## hydrogen-passivated Ge(111) surface with one H per outermost Ge atom, surface Ge atom (bonded to 3 Ge, and to Si of the adsorbate; 0.1 Å above the adsorbate-free surface's top heavy atom) beside the adsorbed product of the step Ge-H* + SiMe3(NMe2) → Ge-SiMe3* + HNMe2, coverage 0.80 per nm²
r2SCAN+rVV10 results
remark: the product may have lower forms
Ge-Ge bond distance: 2.45 angstrom
bond length between surface Ge and adsorbate Si: 2.42 angstrom